Pd8CuGe2 (Immm), (001) surface, 11.5 Å film by r²SCAN => density of states within about 0.2 eV of the Fermi level 0.423 states/eV per atom
BaIn$_{2}$PdPt (P4/nmm, no. 129), (1 0 0) face, film 7.1 angstroms in thickness by MS0 (remark: doubtful: the cells may differ in a second way, such as a distortion that only some of them made, so their differences needn't come from the stated change) => density of states within about 0.2 eV of the Fermi level 0.424 states/eV per atom
Ti3VAl2N2 (P3m1), (11-20) surface, 4.4 Å film by PBEsol => density of states within about 0.2 eV of the Fermi level 0.578 states/eV per atom
Sc2Ti2CBi2 (I4/mmm), (001) surface, 7.4 Å film by PBEsol => density of states within about 0.2 eV of the Fermi level 0.778 states/eV per atom
AsGaIn$_{2}$P$_{2}$ (P-3m1, no. 164), (11-20) face, film 9.5 angstroms in thickness by mTASK => density of states within about 0.2 eV of the Fermi level 0.245 states/eV per atom
Mo$_{3}$Ta$_{2}$ (P4/mmm, no. 123), (1 1 0) face, film 4.5 angstroms in thickness by HSE06 (remark: doubtful) => density of states within about 0.2 eV of the Fermi level 0.937 states/eV per atom
MoRh$_{3}$Zn$_{2}$ (P4/mmm, no. 123), (1 1 0) face, film 8.0 angstroms in thickness by r2SCAN+rVV10 => density of states within about 0.2 eV of the Fermi level 0.565 states/eV per atom
Ag$_{5}$Pd$_{4}$ (I4/mmm, no. 139) by r²SCAN => density of states within about 0.2 eV of the Fermi level 0.332 states/eV per atom
MgRh$_{2}$Si (Fm-3m, no. 225), (1 1 0) face, film 10.5 angstroms in thickness by LDA (remark: doubtful) => density of states within about 0.2 eV of the Fermi level 0.371 states/eV per atom
Co$_{3}$Fe$_{3}$Ni (I4mm, no. 107), (1 1 0) face, film 6.9 angstroms in thickness by PBEsol => density of states within about 0.2 eV of the Fermi level 1.177 states/eV per atom, spin polarisation near the Fermi level -64.88 %, largest spin moment on one atom 2.909 μB
Pd$_{3}$TiZn$_{2}$ (P4/mmm, no. 123) by r²SCAN => density of states within about 0.2 eV of the Fermi level 0.381 states/eV per atom, spin polarisation near the Fermi level 21.39 %, largest spin moment on one atom 0.668 μB
AlLaZn (C2/m, no. 12) by BLYP => density of states within about 0.2 eV of the Fermi level 0.503 states/eV per atom
Zr5Zn (P4/mmm), (110) surface, 8.9 Å film by optB88-vdW => density of states within about 0.2 eV of the Fermi level 1.489 states/eV per atom
CoFe$_{4}$Si, thin film exposing the (101) face, slab thickness of about 11 Å, indexed in the ordered cell, Fe atoms nearest the surface replaced with Os by r²SCAN => density of states within about 0.2 eV of the Fermi level 0.553 states/eV per atom, spin polarisation near the Fermi level -20.68 %, largest spin moment on one atom 2.994 μB
CGa$_{2}$Ti$_{6}$ (Fm-3m, no. 225) by HSE06 => density of states within about 0.2 eV of the Fermi level 0.662 states/eV per atom, spin polarisation near the Fermi level -13.77 %, largest spin moment on one atom 0.295 μB
AgSb$_{4}$Sn$_{5}$ (I4/mmm, no. 139), (1 0 0) face, film 12.0 angstroms in thickness by r2SCAN+D3(BJ)-ATM => density of states within about 0.2 eV of the Fermi level 0.376 states/eV per atom
TaCu (P4/nmm), (100) surface, 11.1 Å film by PBEsol => density of states within about 0.2 eV of the Fermi level 0.744 states/eV per atom
WTiO4, (110) film, about 7 Å thick ({100} on the underlying tetragonal axes) by WC => density of states within about 0.2 eV of the Fermi level 0.334 states/eV per atom
SbSnTi (Fddd, no. 70), (1 0 0) face, film 8.2 angstroms in thickness by HSE12 => density of states within about 0.2 eV of the Fermi level 0.419 states/eV per atom
VSiSb (P4/nmm), (100) surface, 8.8 Å film by LDA => density of states within about 0.2 eV of the Fermi level 0.723 states/eV per atom, spin polarisation near the Fermi level -3.81 %, largest spin moment on one atom 0.909 μB
Zr2Ti3Ge4 (P21/c), (010) surface, 13.8 Å film by HSEsol => density of states within about 0.2 eV of the Fermi level 0.494 states/eV per atom
TaWS3Se (Cm) by LDA => density of states within about 0.2 eV of the Fermi level 0.501 states/eV per atom
Li2MgIn (Fm-3m), (110) surface, 9.4 Å film by rMS-RPBEl => density of states within about 0.2 eV of the Fermi level 0.451 states/eV per atom
L12 Al$_{3}$Tm by HSE06 => density of states within about 0.2 eV of the Fermi level 0.403 states/eV per atom, spin polarisation near the Fermi level -36.29 %, largest spin moment on one atom 1.149 μB